{"compound": "rhombohedral Fe2O6SnTl", "space_group": "R3, rhombohedral", "system": "point defect Ru_Fe (site 2 of 2), 1 in 8", "method": "mBEEF", "remark": "doubtful: it includes the strain energy of another functional's geometry", "substitution energy E_sub [eV]": 1.96}